Computed values

| Compound | System | Functional | Remark | Result |
|---|---|---|---|---|
| thermal MoF₅/H₂/NH₃ ALD of Mo₂N on β-Mo₂N(001) with Mo/N termination | doses: 10 Pa for 2 s then 100 Pa for 10 s then 100 Pa for 10 s, with 5 s purges | a mean-field microkinetic model on r²SCAN+rVV10//rev-vdW-DF2 (worse than guessing on published processes) | this model missed its lab check; the model lacks some of a nitride's states, so a lack of growth may be false; growth from the precursor alone may be false; saturation is unsure, as dense layers rebuild the surface; no growth of Mo2N; that may be false, as this functional puts deposition too far uphill | net Mo growth per cycle at 100 °C 0.00 atoms/nm²; net N growth per cycle at 100 °C 0.00 atoms/nm²; net Mo growth per cycle at 200 °C 0.00 atoms/nm²; net N growth per cycle at 200 °C 0.00 atoms/nm² |
| thermal ALD of Mo on Mo(110) from Mo(C6H6)(CO)3, then CH3CH2I, then H2 | doses: 10 Pa for 2 s then 100 Pa for 10 s then 100 Pa for 10 s, with 5 s purges | a mean-field microkinetic model on r²SCAN+rVV10//rev-vdW-DF2 (worse than guessing on published processes) | this model missed its lab check; the model has no sink for the precursor's carbon, so any that stays limits growth; no growth of Mo, with solid MoC favoured; that may be false, as this functional puts deposition too far uphill; the precursor alone deposits more if its residues can form a compound; not yet steady | net Mo growth per cycle at 400 °C 0.042 atoms/nm² |
| MoSi₂ thermal ALD using MoO₂Br₂ as the first precursor and SiH₄ as the second, on the Mo/Si-terminated tetragonal MoSi₂(110) substrate | doses: 10 Pa for 2 s then 100 Pa for 10 s, with 5 s purges | a mean-field microkinetic model on rev-vdW-DF2 (worse than guessing on published processes) | this model missed its lab check; some by-products' volatility is assumed; no growth of MoSi2, with solid SiO2 favoured; that may be false, as this functional puts deposition too far uphill; not yet steady | net Mo growth per cycle at 200 °C 0.0086 atoms/nm²; net Si growth per cycle at 200 °C 0.017 atoms/nm² |
| Mo₅Si₃ film grown by thermal ALD from sequential MoF₅ and SiH₄ exposures, in that order, on Si-terminated Mo₅Si₃(110) | doses: 10 Pa for 2 s then 100 Pa for 10 s, with 5 s purges | a mean-field microkinetic model on r²SCAN+rVV10//rev-vdW-DF2 (worse than guessing on published processes) | this model missed its lab check; growth from the precursor alone may be false; some by-products' volatility is assumed; saturation is unsure, as dense layers rebuild the surface; self-limited growth, off the film's composition; the amount may depend on the film's assumed reach; growth that counts as self-limited may still rise with the dose | net Mo growth per cycle at 300 °C 1.9 atoms/nm²; net Si growth per cycle at 300 °C 3.8 atoms/nm²; net Mo growth per cycle at 400 °C 1.9 atoms/nm²; net Si growth per cycle at 400 °C 3.8 atoms/nm² |